Q: What does r2SCAN give for an O atom (bonded to 3 In and 1 Zn; 3.50 Å from the defect) at an O vacancy with one H 2.0 Å away (charge -1; as H on metal; the missing O was bonded to 1 In, 1 Ga and 1 Zn; the metals nearest to the vacant site are Zn at 1.6 Å, Ga at 1.7 Å, In at 2.3 Å, Zn at 3.4 Å and In at 3.4 Å) in amorphous In-Ga-Zn oxide (In:Ga:Zn = 5:1:6) (remark: such values missed their lab check; a learned potential made the glass; it may ionize in a larger cell; metals trap two of the electrons, and in HSE06 such forms are almost never as stable as charge +1)?
A: The ¹⁷O quadrupole coupling constant (C_Q) is -2.93 MHz and the asymmetry parameter η of the electric field gradient tensor is 0.42.

Task: estimate the r²SCAN+rVV10 result for polar o-HfO2 with 6.25% of the cations replaced by Nd and 1.56% of the O sites left vacant as compensation ((111) film at +2% biaxial strain, one quasi-random Hf30Nd2O63 cell, uniform polarization reversal through the tetragonal structure) (remark: not checked against measurements; the tetragonal structure is no minimum here, so the path may pass by others).
Answer: energy barrier to polarisation reversal, ΔEb 61.0 meV per formula unit, energy of the polarization-reversed state with respect to the starting state, for a fixed dopant arrangement 29.2 meV per formula unit, c-axis spontaneous polarization, half the polarization change on switching 43.4 μC/cm² and spontaneous polarization along the film normal 24.7 μC/cm²

Task: estimate the ωB97M-V/SMD//B3LYP-D4 result for Ge–Ge bond rupture on H₂O attack in aqueous medium (germanium represented by the cluster Ge(GeH3)(OH)2–GeH3) (2 further explicit waters, in pure water, direct path with no adduct) (remark: this method missed its lab check; the change with temperature is unreliable; ωB97M-V's barriers for Ge and SiGe are far above those from measured etch rates).
Answer: ΔG‡ at 80 °C (maximum rise in G from the reactants or any prior minimum) 158.0 kJ/mol, lg(k/s⁻¹) per bond from Eyring theory in pure H2O at 80 °C -10.5, ΔG‡ at 160 °C (maximum rise in G from the reactants or any prior minimum) 173.2 kJ/mol and lg(k/s⁻¹) per bond from Eyring theory in pure H2O at 160 °C -7.9

Q: What does PBEsol on HSE06 geometries give for an Os-on-Al substitution in α-aluminum oxide (charge +2, spin 3/2, about C3 symmetry, nucleus: Os with 6 O at 1.91 to 1.96 Å, part of the defect and with the most spin) (remark: transition-metal guests' couplings missed their lab check; much of the isotropic part may be the PAW potential's error; the PAW potential made test molecules' isotropic parts too large; the orbital term is left out, and may be large; the isotropic part lacks core polarization)?
A: The ¹⁸⁹Os HFC constant a_iso is -211 MHz.

Task: estimate the r²SCAN+rVV10 result for the band of the antisymmetric deformation of CH3 bonded to N (4 modes per cell) at the reacting site after the step SiMe3(NMe2) → SiMe3* + NMe2* on bare α-quartz SiO2(0001) surface, dangling bonds closed by siloxane bridges (1.4 nm² cell) (remark: such values missed their lab check in r2SCAN+rVV10; the product may have lower forms).
Answer: harmonic frequency ω of the band's lowest-frequency mode 1480 cm^-1, harmonic wavenumber of the highest mode in the band 1519 cm^-1, harmonic wavenumber for polarization perpendicular to the surface 1506 cm^-1 and harmonic frequency for in-plane polarization 1494 cm^-1

Task: estimate the rev-vdW-DF2 result for HCO adsorbate on Ir(211) predosed with 1.6 hfac per square nanometre (1.82 nm² cell, hfac: hexafluoroacetylacetonate) (remark: this method missed its lab check on clean surfaces).
Answer: reaction energy to form it from the gases CH4, H2O and H2 0.63 eV

Task: estimate the B3LYP-D4/C-PCM with no outer waters result for aqueous [Ir(C2H7NO)(H2O)4]³⁺ (octahedral, singlet, ligand bound by 1 alcohol OH and 1 amine N, protonated at coordinated alcohol O; ligand, in any protonation state: ethanolamine).
Answer: O–H bond length for the most positively charged H 0.975 Å, zero-point energy (ZPE) 546.8 kJ/mol and number of atoms coordinated to Ir 6

Task: estimate the PBEsol on HSE06 geometries result for interstitial H (charge +1; 0.1 Å into the amorphous GeO2 from the interface; nearest its centre are H at 0.0 Å, O at 1.0 Å and O at 1.8 Å) in a stack of GeO2 on Ge(001) (remark: atoms' shifts narrowly missed their lab check; one small model of the interface).
Answer: defect-induced O 1s BE shift in the initial-state approximation (one atom, 1.0 Å from the defect center) 1.91 eV, defect-induced O 1s BE shift in the initial-state approximation (one atom, 1.8 Å from the defect center) 0.71 eV, defect-induced Ge 2p BE shift in the initial-state approximation (one atom, 2.3 Å from the defect center) 0.91 eV, defect-induced Ge 2p BE shift in the initial-state approximation (one atom, 2.5 Å from the defect center) 0.74 eV, defect-induced O 1s BE shift in the initial-state approximation (one atom, 2.8 Å from the defect center) 0.68 eV and defect-induced Ge 2p XPS binding energy shift in the initial-state approximation for the one atom of the lower-valued of 2 types located 3.0 Å from the center of the defect 0.36 eV

Task: estimate the ωB97M-V/SMD//B3LYP-D4 result for F⁻ attack on a SiF3-OSi(OH)3 cluster representing SiO2 with Si–O bond rupture in aqueous medium (6 further explicit waters, etchant at 1 mol/L, associative path) (remark: this method missed its lab check).
Answer: gas-phase ΔEel part of the activation Gibbs energy at 25 °C -7.6 kJ/mol, continuum solvation component of the Gibbs free energy barrier at 25 °C 41.1 kJ/mol, zero-point energy contribution to the Gibbs free energy of activation at 25 °C -4.5 kJ/mol, ΔH‡_thermal (25 °C, excl. ZPE) 0.0 kJ/mol and ΔG‡ − ΔH‡ at 25 °C (entropic term, −TΔS‡) -2.2 kJ/mol

Q: What does PBEsol on HSE06 geometries give for a Ca-on-Al substitution complexed with a Zn-on-Al substitution in wurtzite aluminum nitride (charge +1, spin 3/2, about Cs symmetry, nucleus: N with 3 Al at 1.90 to 1.95 Å and 1 Ca at 2.22 Å, with the most spin, mean of 2 alike) (remark: a state with opposed spins is lower; the ground state is unsure)?
A: The isotropic part of the nitrogen-14 hyperfine tensor is 4.43 MHz, the ¹⁴N anisotropic hyperfine constant b (A∥ = a + 2b) is 7.81 MHz, the ¹⁴N nuclear quadrupole coupling constant is 3.01 MHz and the Voronoi atomic spin population ρ is 0.512 electrons.

Q: What does DD-PBE0 on HSE06 geometries give for an As-on-N substitution complexed with a Li-on-Ga substitution in wurtzite gallium(III) nitride [P6_3mc] (charge -1, spin 1/2, about C3v symmetry, nucleus: Ga with 3 N at 1.93 to 1.95 Å and 1 As at 2.30 Å, 2.3 Å from the atom with the most spin, mean of 3 alike) (remark: the isotropic part lacks core polarization)?
A: The ⁶⁹Ga isotropic hyperfine coupling is -3.65 MHz and the ⁶⁹Ga anisotropic hyperfine parameter b (A∥ = a + 2b) is 7.18 MHz.

Task: estimate the r²SCAN+rVV10 result for the band of the Si-Si stretch of Si bonded to three C and Si (mixed with the motion of the slab's own bonds; one mode per cell) at the reacting site after the step SiMe3(NMe2) → SiMe3* + NMe2* on clean Si(100)-p(2×2) with buckled dimers (1.2 nm² cell) (remark: not checked against measurements; the product may have lower forms).
Answer: absolute IR intensity A per cell (E-field perpendicular to the surface) 0.1 km/mol

Task: estimate the rev-vdW-DF2 result for Ru in place of one Si atom in the top plane of the Si-terminated C49-TiSi2(021) surface (axes a < c < b, Ru relaxes off the site) (remark: this method missed its lab check on pure metals; the real surface would probably be partly covered by its own adatoms).
Answer: substitution energy of Ru for Si relative to bulk Ru and bulk Si 1.26 eV and solute segregation energy (zero at the corresponding site 5.4 Å deep, negative where this site is more stable) 0.00 eV

Task: estimate the r²SCAN+rVV10 result for a single silver adatom on a bare GaAs(110) surface.
Answer: shortest distance to an As atom at the transition state of the lowest-barrier hop 2.67 Å, transition-state height above the clean surface's topmost atom, for the lowest-barrier hop 0.33 Å, atoms-in-molecules (AIM) charge at the saddle point of the minimum-barrier hop 0.14 e and absolute Hirshfeld spin moment of the adatom at the saddle point of the easiest hop 0.12 μ_B

Q: What does LAK on r²SCAN geometries give for a Zn atom (bonded to 4 O; 3.71 Å from the defect) at an O vacancy holding one H (charge +1; as H on metal; the missing O was bonded to 1 In and 2 Zn; nearest metals Zn at 1.8 Å, Zn at 1.9 Å, In at 2.4 Å, In at 3.4 Å and Zn at 3.5 Å) in amorphous In-Zn mixed oxide with a molar In-to-Zn ratio of 1:1 (remark: such values missed their lab check; a learned potential made the glass)?
A: The C_Q(⁶⁷Zn) is 16.2 MHz.

Task: estimate the HSE06 on r²SCAN geometries result for an O atom (bonded to 1 Ga and 3 Zn at 1.86 to 2.11 Å) in amorphous In-Ga-Zn oxide (In:Ga:Zn = 1:3:6) (defect-free, quenched sample 8) (remark: such values missed their lab check; a learned potential made the glass).
Answer: ¹⁷O quadrupole coupling constant (C_Q) -2.36 MHz